DFT results

When the 96 O atoms in amorphous InGaZnO4 of low density (5.53 g/cm³) (defect-free, quenched sample 8) is calculated with r²SCAN with semicore states (remark: such values missed their lab check; a learned potential made the glass), the site-averaged absolute value of C_Q for ¹⁷O (all O sites) is 3.99 MHz, the average magnitude of C_Q(¹⁷O) for the 57 O atoms bonded to 3 metals is 4.94 MHz and the average magnitude of C_Q(¹⁷O) for the 39 O atoms bonded to 4 metals is 2.60 MHz.
When H atom loss from gaseous Nb(O)H to form NbO is calculated with B2GP-PLYP-D3(BJ)//ωB97X-D3(BJ) (remark: not checked against measurements), the D_0 is 2.66 eV.
When Sn at the C position in 4H-carborundum (P63mc) (4H, hex. C site, net charge +1, 1 unpaired spin, excl. free-carrier scattering, orientation avg.) is calculated with PBEsol (partly with r²SCAN force constants) + T-matrix and Boltzmann transport (remark: the same calculation in r2SCAN missed its lab check on dopants that give free carriers; the defect's scattering is probably a little low; leaves out scattering by the defect's spin or reorientation; rough, as it's largely extrapolated to long waves; rough, as its electronic state depends on the k-points; sensitive to a small gap between the defect's levels), the k_L (300 K, defect conc. 1e21 cm⁻³) is 36.3 W/m-K.
We ran r²SCAN on HSE06 geometries on the complex formed by a vacancy on the In sublattice and Ga at the In position in bixbyite diindium trioxide (charge 0, spin 1/2, on the In site with 6 O at a mean 2.19 Å and the In site with 6 O at a mean 2.19 Å, about C1 symmetry, nucleus: In with 6 O at 2.13 to 2.45 Å, 2.45 Å from the atom with the most spin) (remark: the isotropic part lacks core polarization) and found that its A_iso(¹¹⁵In) is -38.0 MHz and its ¹¹⁵In anisotropic HF coupling A_aniso (A∥ = A_iso + 2A_aniso) is 0.43 MHz.
We ran r²SCAN+rVV10 on N-doped Pca2₁ ZrO2 with N substituting on 6.25% of the anion sublattice and compensating O vacancies on 3.12% of O sites (no applied stress or strain, modeled with a Zr32O58N4 cell) (remark: not checked against measurements; the polar phase is strongly distorted; a more distorted form of the stress-free polar phase is lower) and found that its average high-frequency dielectric constant ε_∞ is 5.25.
When an O atom (neighbours Ga at 1.85 Å (which has 4 O), Ga at 1.87 Å (4 O), Zn at 2.14 Å (3 O), Zn at 2.31 Å (4 O); 2.53 Å from the defect) at an O vacancy (charge 0; the missing O was bonded to 1 Ga and 3 Zn; nearest metals Zn at 1.4 Å, Ga at 1.6 Å, Zn at 2.0 Å, Zn at 2.0 Å and Ga at 3.1 Å) in amorphous 1:3:2 indium-gallium-zinc oxide (convolved with a 1 eV broadening function, energies calibrated on the observed peak of ZnO) is calculated with LAK with a full core hole on r²SCAN geometries (remark: not checked against measurements; a learned potential made the glass), the O K-edge XANES peak height (absolute cross section, peak 1 of 2) is 1.35 Mb and the σ_peak (O K-edge, 2nd of 2 peaks) is 0.43 Mb.
We ran rev-vdW-DF2 on the reaction cymene* → cyclo[C(CH(CH3)2)CHCHC(CH2)CHCH]* + H* on Ru(0001) (cymene: p-cymene) (remark: this method missed its lab check) and found that its activation energy (E_a) relative to the adsorbed reactant state is 0.22 eV and its transition-state energy referenced to the vapor-phase reactant is -2.53 eV.
When oxygen-deficient Al-doped rutile TiO2 (2 Ti-site Al and 1 O vacancy in 8 f.u.) (most stable configuration found, (100)-oriented film pseudomorphic on RuO2, P1 symmetry, axes of the ideal rutile cell) is calculated with DFT-PBEsol (remark: the same calculation in PBEsol on the r2SCAN+rVV10 structure missed its lab check; functionals give different space groups), the a-axis high-frequency permittivity ε_∞ is 5.64, the electronic dielectric constant ε_∞ along b is 5.63 and the optical dielectric constant along the c axis is 6.28.
We ran rev-vdW-DF2 on the bond-breaking step that turns adsorbed SiCl2F2 into adsorbed SiCl2F plus fluorine adatom on Ni/Si-terminated NiSi(111) (remark: this method missed its lab check; the saddle is mainly another motion than the bond's breaking) and found that its activation energy (E_a) relative to the adsorbed reactant state is 0.72 eV and its transition-state energy referenced to the vapor-phase reactant is 0.39 eV.
We ran r²SCAN+rVV10 on a complex of one Hf-site La dopant and one O vacancy at the (011)-oriented head-to-tail 90° domain wall of polar orthorhombic Hf0.5Zr0.5O2 (Pca21) (a twin that exchanges b and c, by the operation (a,c,b), cations ordered in planes that alternate along a, charge +1, defect at (0, 0, 0) and (0.25, -0.25, -0.25) of the non-polar parent's cell, 3-fold O site, one defect per 75 Å² of wall) and found that its min. La bond length (most stable DW site) is 2.19 angstrom, its net Bader charge of La at its preferred position at the wall is 2.12 e, its shortest La bond length in the preferred domain is 2.19 angstrom and its net atomic charge of La from Bader analysis, preferred domain is 2.12 e.
We ran LAK on r²SCAN geometries on an O atom (bonded to 2 In and 1 Ga at 1.85 to 2.26 Å) in amorphous In-Ga-Zn oxide (In:Ga:Zn = 1:2:1) (defect-free, quenched sample 2) (remark: such values missed their lab check; a learned potential made the glass) and found that its C_Q(¹⁷O) is 3.30 MHz.
We ran r²SCAN molecular dynamics on one impact of a neutral 25 eV Ar atom on bare (100) face of Si with tilted dimers in p(2×2) periodicity (incident perpendicular to a 0 K slab, targeted 0.1 Å from the uppermost Si atom, undeflected path passing 0.10 Å from a top Si atom and 1.82 Å from one 1.4 Å below the top, depths positive below and negative above the uppermost host atom) (remark: one trajectory, not a mean) and found that its projectile–nearest-atom separation at 57.2 fs is 3.02 angstrom, its projectile–nearest-atom separation at 98.5 fs is 3.34 angstrom, its projectile–nearest-atom separation at 182.1 fs is 3.20 angstrom, its projectile–nearest-atom separation at 260.1 fs is 3.10 angstrom, its projectile–nearest-atom separation at 323.1 fs is 3.51 angstrom and its projectile–nearest-atom separation at 383.1 fs is 4.20 angstrom.